* Ca6ZnMnO8 [P4/mmm], (100) surface: r2SCAN+U (remark: perhaps lowered by a distortion) surface formation energy 0.73 J m-2
* Ag₂CdSnTe₂Se₂ [Fmm2]: r2SCAN+rVV10 atomic volume 30.3 Å^3/atom
* wurtz-stannite Cu₂FeSiSe₄: time-dependent r2SCAN TDDFT principal electron energy-loss peak position 18.0 eV
* SrBON [P21/c], (012) surface: r²SCAN surface formation energy 0.83 J m-2
* Mg₃CdS₄ [Pmn2₁], temperature: 300: Boltzmann equation in r2SCAN average κL at room temperature (BTE, r2SCAN) 8.90 W/(m·K), κ_lat along the lowest-conductivity axis (T = 300 K, BTE, r²SCAN) 7.93 W/(m·K), highest-to-lowest directional ratio of lattice thermal conductivity κl at room temperature obtained by solving the BTE with r2SCAN force constants 1.19, mean relative phonon linewidth at room temperature (r2SCAN) 1.0 %, r2SCAN coherence fraction κC/(κP + κC) at room temperature 2.15 %
* Ca4Al6O12S [I-43m]: r2SCAN+rVV10 magnetic moment per atom 0.00 Bohr magnetons per atom
* ZnAl₁₀O₁₆ [R3m]: r2SCAN with independent particles and HSE06's gap, at long wavelengths zero-frequency birefringence at the independent-particle level 0.010, static refractive index in the independent-particle approximation 1.70
* AgCu₂SbTe₄ [I-4]: HSEsol calculated band-gap energy 0.00 eV
* GaZr₃N₂ [P6₃/mmc]: r²SCAN electrical resistivity due to phonon scattering at room temperature in the direction of highest conductivity (r²SCAN plus any spin-orbit coupling correction) 66.98 μΩ cm
* MnRh₄Zn₃ [Pmmm]: r2SCAN, by a search for non-collinear orders M_tot (noncollinear) 4.02 μB per formula unit
* MgSb₄Se₇ [C2/m]: r2SCAN+rVV10 formation enthalpy -0.47 eV atom⁻¹
* olivine-type Ca₂GeO₄: Boltzmann equation in r2SCAN coherence fraction κC/(κP + κC) at room temperature from r2SCAN BTE calculations 5.51 %, highest-to-lowest directional ratio of lattice thermal conductivity κl at room temperature obtained by solving the BTE with r2SCAN force constants 1.52, κ_lat along the lowest-conductivity axis (T = 300 K, BTE, r²SCAN) 5.31 W/(m·K), mean phonon Γ/ω at room temperature (r2SCAN BTE) 1.57 %, r²SCAN-calculated mean κph at room temperature 7.09 W/(m·K) [expt.: Ca2GeO4 (cunyite, Pnma): thermal conductivity 0.03 W/(cm K) (298 K, Cr4+-doped laser crystal)]